| formula | space group | theory | result | observed |
|---|---|---|---|---|
| pyrochlore thulium titanate | - | DFT-HSE06 | density 7.29 g/cc; E_hull (compound itself excluded from the hull) 12 meV per atom | density 7010 kg/m³ |
| CuGd3O6(1-10) surface | P-1 | DFT-r2SCAN | surface energy per unit area 0.9 J/m^2 | - |
| Cu3LaO12Ti4 | Im-3 | DFT-r2SCAN | average volume per atom 10 Å³/atom | - |
| Ti2SnO6 | C2/m | DFT-HSE06 | magnetization M 0.0 Bohr magnetons per atom | - |
| ScAl3O6 | R3 | DFT-r2SCAN | density 4.00 g/cc; E_hull (compound itself excluded from the hull) 56 meV per atom; cohesive energy per atom 6.57 eV/atom | - |
| O9Rh2Sr3 | R-3c | DFT-r2SCAN | magnetization M 0.0 Bohr magnetons per atom | - |
| TeS2 | R-3m | HSE06+D3 | formation enthalpy 0.1 eV/atom | - |
| lanthanum trifluoride (LaF3) | Pnma | DFT-r2SCAN | weighted surface energy γ̄ (Wulff shape) 0.64 J/m^2; surface area fraction of the dominant form on the equilibrium crystal shape 37 %; flatness of the Wulff polyhedron 1.06; Wulff shape elongation 1.02; formation energy of a 5 nm nanoparticle -4.420 eV/atom | - |
| Co9Ga8Sb2 | P-1 | DFT-r2SCAN | formation enthalpy -0.1 eV/atom | - |
| CoGe2Sm | Cmcm | DFT-r2SCAN | bulk modulus B 114 GPa | - |
| MgNi7O16Ti4(10-14) surface | R-3m | DFT-r2SCAN | surface energy per unit area 1.3 J/m^2 | - |
| Al8F3Ga7H2K15NO28 | P1 | DFT-r2SCAN | depth of the in-gap state of the self-trapped hole 2.77 eV; hole self-trapping energy 1.31 eV | - |
| AuGa5O36Sc18 | P-1 | DFT-HSE06 | computed bandgap energy 3.1 eV | - |
| Fe4(SeO3)3(SeO4)3 | P-1 | r2SCAN+U | average volume per atom 17 Å³/atom | - |
| AlScTh | I4/mmm | DFT-r2SCAN | density 6.47 g/cc; E_hull (compound itself excluded from the hull) 71 meV per atom; cohesive energy per atom 4.77 eV/atom; DOS at E_F 0.96 per eV per atom | - |
| CsHf2NSb2 | P4/mmm | DFT-r2SCAN | formation enthalpy -1.0 eV/atom | - |